DFT results

Q: What does DFT-PBEsol give for tetragonal Pd-Pt-Cu compound PdPt5Cu2 [No. 139]?
A: The formation energy is -0.07 eV/atom.

Q: What does MACE-MPA-0 (machine-learned potential) give for Ti2GeO [R3m] (remark: doubtful: it relaxed to a cell whose proportions differ from the given one's by over 8%)?
A: The elastic constant C44 is 40.49 GPa and the Poisson's ratio (Hill average) is 0.382.

Q: What does DFT-HSE06 give for TbCo2Si2 [I4/mmm]?
A: The magnetic moment is 1.21 μB/atom.

Q: What does OFR2 give for Lu2YAlO6 [R-3]?
A: The volume is 12.2 Å³/atom.